Computed values

| Crystal | Symmetry | Theory | Spin polarisation near the Fermi level [%] | Largest spin moment on one atom [μB] |
|---|---|---|---|---|
| TiScBr6 | R-3, no. 148 | r²SCAN+D3(BJ) | 100 | 0.927 |